Computed values

[PBEsol] K4PtNiH4 [P4/mmm]: formation enthalpy = -0.13 eV atom⁻¹
[RPBE] ScTiN2 [P4/mmm]: formation enthalpy = -1.84 eV atom⁻¹
[PBEsol] ordered Ta0.5Nb0.5N [P321]: formation enthalpy = -1.37 eV atom⁻¹
[SevenNet-l3i5 (machine-learned potential)] AuAg3Sn4 [P2/m]: formation enthalpy = -0.04 eV atom⁻¹
[PBE] PtSnTa2Se8 [P3m1] (remark: doubtful: it includes the strain energy of another functional's geometry): formation enthalpy = -0.52 eV atom⁻¹
[r²SCAN+rVV10] LaScBi2O6 [R3] (remark: doubtful: it includes the strain energy of another functional's geometry): formation enthalpy = -2.56 eV atom⁻¹
[PBEsol] cubic PbTiO3 [Pm-3m], started as Pm-3m: formation enthalpy = -2.38 eV atom⁻¹ [lab value: PbTiO3 (distorted CaTiO3 type, P4mm): formation enthalpy = -286.5 kcal/mol (298 K)]
[SevenNet-0 (machine-learned potential)] Ir3NiSi4 [Pm]: formation enthalpy = -0.68 eV atom⁻¹
[LDA] LaYO3 (lanthanum yttrium oxide) [P3m1] (remark: doubtful: it includes the strain energy of another functional's geometry): formation enthalpy = -3.81 eV atom⁻¹
[PBEsol] KCo2Hg9 [P6/mmm] (remark: doubtful: it includes the strain energy of another functional's geometry): formation enthalpy = 0.25 eV atom⁻¹
[PBE] CdZn5O6 [P-4m2]: formation enthalpy = -1.35 eV atom⁻¹
[SevenNet-l3i5 (machine-learned potential)] YScInN3 [P3m1]: formation enthalpy = -1.13 eV atom⁻¹
[PBEsol] LiAgSe [P4/nmm]: formation enthalpy = -0.56 eV atom⁻¹
[PBE] Ga2AlPAs2 [P3m1]: formation enthalpy = -0.43 eV atom⁻¹
[PBE+U] Tb2NiO4 [Cmce]: formation enthalpy = -3.08 eV atom⁻¹
[r2SCAN] cubic perovskite barium metaplumbate (remark: doubtful: it includes the strain energy of another functional's geometry): formation enthalpy = -1.94 eV atom⁻¹